## cubic La2O3 in Ia-3, B on O's site
r²SCAN results
distance from the B atom to its nearest neighbour, O (charge +5): 1.38 Å
displacement of the B atom from the lattice site (charge +5): 3.02 Å
distance from the B atom to its nearest neighbour, O (charge +4): 1.39 Å
displacement of the B atom from the lattice site (charge +4): 3.13 Å
distance from the B atom to its nearest neighbour, O (charge +3): 1.38 Å
displacement of the B atom from the lattice site (charge +3): 2.44 Å

## alpha-quartz GeO$_2$ in P3$_1$21, germanium-site boron
DD-RSH-CAM results
remark: this charge state isn't settled
distance from the B atom to its nearest neighbour, O (charge +1): 1.31 Å
displacement of the B atom from the lattice site (charge +1): 0.61 Å